First-principles data

Compound  Symmetry  Functional  Remark  Heat of formation [eV per atom]  expt.
Cd5ZnS2Te4  P3m1  PET-OMAD-S (machine-learned potential)  -  -0.44  -
Ti2SSe3  P-3m1  r2SCAN+rVV10  -  -1.38  -
Ga2Se3  I4_1md  WC  -  -0.54  Ga2Se3 (phase not stated): formation enthalpy = -406 kJ/mol, or -0.841 eV/atom (298 K, emf cell)
Mg3SSe2  Immm  LDA  -  -1.39  -
RbAlS2  Ama2  SevenNet-0 (machine-learned potential)  -  -1.30  -
Nb4WCr  P4/mmm  SevenNet-l3i5 (machine-learned potential)  -  0.00  -
In3Al2As3P2  Cm  optB86b-vdW  doubtful: it includes the strain energy of another functional's geometry  -0.32  -
NiGe  P4/nmm  OFR2  -  -0.19  -
Co3RuPd4Si4  I-42m  AM05  doubtful: it includes the strain energy of another functional's geometry  -0.55  -
FrInTe2  P6_3/mmc  MS1  doubtful: it includes the strain energy of another functional's geometry  -0.59  -
Hg2Zn4S3Se3  P3m1  SOGGA  -  -0.49  -
Ta2VCN2  Ama2  LDA  doubtful: it includes the strain energy of another functional's geometry  -1.19  -